Relaxed structures from a DFT study of the gas-phase insertion VOCl3 + SiF2 → VO(SiClF2)Cl2

They can include metastable forms and fragments. Learned potentials proposed many of the starting structures.

A free molecule (3 Cl, 2 F, 1 O, 1 Si and 1 V atoms, singlet), relaxed in ωB97X-D3(BJ):
8
pbc="F F F"
V 1.159 0.161 -0.768
Cl 1.887 -1.755 -0.181
Cl 1.536 2.073 0.095
F -1.881 1.104 0.151
Si -0.918 -0.116 0.446
F -1.652 -1.43 -0.038
Cl -0.586 -0.232 2.434
O 0.454 0.195 -2.14
